- TaV2Ga (P4/mmm): r2SCAN V/N 15 Å3/atom
- AgPt (Pmmn): r2SCAN unscreened Drude ħω_p 7.25 eV, minimum principal-axis bare plasma energy ħω_p,min 5.90 eV, plasmonic quality factor −ε<sub>1</sub>/ε<sub>2</sub> at 633 nm 0.70, solar absorptance at zero transmittance 30 %, T<sub>vis</sub> of a 10 nm film 32 %, energy width ΔE of the hyperbolic window 0.00 eV
- Ga<sub>5</sub>Ir<sub>4</sub>Ru (P4/mmm): r2SCAN electric field gradient (EFG) V<sub>zz</sub> at ruthenium nuclei 4.50 ×10²¹ V/m², EFG asymmetry (Ru) 0.00, unsigned quadrupole coupling constant (QCC) of Ru 50.0 MHz, highest-frequency Ru NQR line 15.0 MHz
- Ir<sub>5</sub>Zr<sub>3</sub> (Cmmm): r2SCAN interband contribution to ε<sub>2</sub> at 0.5 eV 50, interband contribution to ε<sub>2</sub> at 0.75 eV 38, interband contribution to ε<sub>2</sub> at 1 eV 31, interband contribution to ε<sub>2</sub> at 1.25 eV 35, interband contribution to ε<sub>2</sub> at 1.5 eV 30, interband contribution to ε<sub>2</sub> at 2 eV 26